compound & space group & method & Pu 6d partial density of states at the Fermi level per eV per Pu atom & Pu 5f partial density of states at the Fermi level per eV per Pu atom & I 5p partial density of states at the Fermi level per eV per I atom & Br 4p partial density of states at the Fermi level per eV per Br atom \\
\hline
PuIBr & #12 & r²SCAN+rVV10 & 0.044 & 1.68 & 0.047 & 0.034 \\